First-principles data

[r2SCAN+rVV10] Y2InTe4 (#227): E_f = -1.2 eV atom⁻¹
[r2SCAN+rVV10] CaCe2Te4 (I-42d): E_f = -1.8 eV atom⁻¹
[r2SCAN] BiWO4F (#12): E_f = -2.1 eV atom⁻¹
[r2SCAN+U] Nd2ZnMnO6 (#12): E_f = -2.9 eV atom⁻¹